{"compound": "Zr5FeZn4", "space_group": "P4/mmm, no. 123", "method": "DFT (PBEsol)", "net moment [μB/atom]": 0.05}
{"compound": "fluorite neptunium dioxide(1 1 1)", "system": "12.3 Å slab", "method": "HSEsol", "net moment [μB/atom]": 1.00}
{"compound": "Mo2Ir3Co3", "space_group": "Amm2", "method": "SOGGA", "net moment [μB/atom]": 0.25}
{"compound": "IrCo3(11-20)", "space_group": "P-6m2, no. 187", "system": "5.2 Å slab", "method": "r2SCAN meta-GGA", "net moment [μB/atom]": 1.58}
{"compound": "Fe7GaAl4(10-10)", "space_group": "P-3m1, no. 164", "system": "3.5 Å slab", "method": "DFT (PBEsol)", "net moment [μB/atom]": 1.30}
{"compound": "MnS6F2", "space_group": "C2/m, no. 12", "system": "2D sheet, number of layers: 1", "method": "HSE12s", "remark": "not the ground state", "net moment [μB/atom]": 0.56}
{"compound": "MgMn2F6(10-11)", "space_group": "R-3, no. 148", "system": "9.2 Å slab", "method": "SCAN+rVV10", "net moment [μB/atom]": 1.11}
{"compound": "Co3PtCu3(11-20)", "space_group": "R3m, no. 160", "system": "5.1 Å slab", "method": "vdW-DF2", "net moment [μB/atom]": 0.76}
{"compound": "BaSr2RuO5", "space_group": "Imm2", "method": "HSE06 hybrid DFT", "net moment [μB/atom]": 0.04}
{"compound": "RuNi2Pt2Pd", "space_group": "I-4m2, no. 119", "method": "HSE12", "net moment [μB/atom]": 0.90}
{"compound": "ThNpO2Se2", "space_group": "Imma, no. 74", "method": "HSE06 hybrid DFT", "net moment [μB/atom]": 0.50}
{"compound": "hexagonal uranium sesquinitride(0001)", "system": "11.3 Å slab", "method": "DFT-LDA", "net moment [μB/atom]": 0.58}
{"compound": "Zr3CoAl3Sn2(10-10)", "space_group": "P-62m, no. 189", "system": "12.1 Å slab", "method": "HSEsol", "net moment [μB/atom]": 0.11}
{"compound": "Ti4Fe5Ga(1 1 0)", "space_group": "P4/mmm, no. 123", "system": "6.2 Å slab", "method": "DFT (PBEsol)", "net moment [μB/atom]": 0.33}
{"compound": "CrNi5", "space_group": "P4/mmm, no. 123", "method": "TM", "net moment [μB/atom]": 0.40}
{"compound": "TiMnIrGe(1 1 0)", "space_group": "F-43m, no. 216", "system": "6.3 Å slab", "method": "HSE06 hybrid DFT", "net moment [μB/atom]": 0.67}
{"compound": "EuRh2Ge2(1 0 0)", "space_group": "I4/mmm, no. 139", "system": "4.1 Å slab", "method": "r2SCAN meta-GGA", "net moment [μB/atom]": 1.38}
{"compound": "CoCu2", "space_group": "I4/mmm", "system": "(001) surface, 5.5 Å film", "method": "DFT (PBEsol)", "net moment [μB/atom]": 0.54}
{"compound": "FeZn(1 1 0)", "space_group": "P4/mmm, no. 123", "system": "10.7 Å slab", "method": "HSE06 hybrid DFT", "remark": "doubtful: the cells may be in different spin or electronic states, so their differences needn't come from the stated change", "net moment [μB/atom]": 1.41}
{"compound": "FePt8(1 1 0)", "space_group": "I4/mmm, no. 139", "system": "11.7 Å slab", "method": "HSE06 hybrid DFT", "net moment [μB/atom]": 0.79}
{"compound": "Rb3CrH6(1 1 0)", "space_group": "Fm-3m, no. 225", "system": "6.2 Å slab", "method": "HSE06 hybrid DFT", "net moment [μB/atom]": 0.30}
{"compound": "CuNiO2", "space_group": "C2/m, no. 12", "method": "r2SCAN+rVV10", "remark": "doubtful", "net moment [μB/atom]": 0.25}
{"compound": "TiMnAl2", "space_group": "P4/mmm", "system": "(110) surface, 7.8 Å film", "method": "r2SCAN meta-GGA", "net moment [μB/atom]": 1.10}
{"compound": "BaSrV4Mo2O16", "space_group": "C2/m, no. 12", "method": "HSE06 hybrid DFT", "net moment [μB/atom]": 0.17}